Simulation summary

trinickel boride/AlGaN$_2$(10$\bar{1}$0) contact by r2SCAN with HSE06 band edges (remark: this method failed its lab check) => n-type SBH 2.08 eV, p-type SBH 2.10 eV
orthorhombic aluminum tantalate (010) with a hexagonal cadmium selenide (10$\bar{1}$0) overlayer by r2SCAN+rVV10 => interface separation energy 0.60 J/m^2, shortest nearest-neighbor distance across the interface 2.33 Å, dipole-induced potential shift at the interface 0.45 eV
rhombohedral bismuth telluride (0001) with an orthorhombic Ag$_3$Sn(100) overlayer by r2SCAN+rVV10 (remark: this method failed a lab check: work of separation) => interface separation energy 0.48 J/m^2
CuAu(101)–rhombohedral MoB2-type molybdenum diboride (01$\bar{1}$2) interface by r2SCAN+rVV10 => work of interfacial separation per unit area 2.94 J/m^2, work of adhesion (limited to the metal's work of cohesion) 2.81 J/m^2, Young contact angle θ$_Y$ 0 deg, interfacial separation 1.71 Å
hexagonal actinium bromide (10$\bar{1}$0) with a CsCl-type ErMg(111) overlayer by r2SCAN+rVV10 (remark: this method failed a lab check: work of separation) => interface separation energy 0.54 J/m^2
hexagonal ZrNi$_3$(10$\bar{1}$0)/tetragonal InGaP$_2$(100) [zincblende (110)] stack by r2SCAN+rVV10 with HSE06 band edges (remark: this method failed a lab check: a barrier's change between two metals on one substrate) => n-type SBH 0.70 eV, p-type SBH 1.08 eV
C in place of Si at the interface of Al(001) on Si(001), 1.69×10¹⁴ per cm² by DFT (r2SCAN) (remark: an idealized interface; this method failed its lab check) => dopant-induced shift of the electron Schottky barrier 0.01 eV
substitutional N on Ge or Si sites at the Si$_{0.5}$Ge$_{0.5}$/Ge(001) interface, 1.55×10¹⁴ per cm² by DFT (r2SCAN) (remark: another sort of site lies lower; the alloy is an ordered stand-in) => energy change on moving the impurity from bulk germanium to the interface -0.50 eV